Calculations on CaS3O10 (P21/c) with r2SCAN meta-GGA yield a C44 of 27.8 GPa, a C55 of 20.9 GPa, a C66 of 14.0 GPa, a C15 of -3.3 GPa, a C25 of -2.4 GPa and a C35 of -1.0 GPa.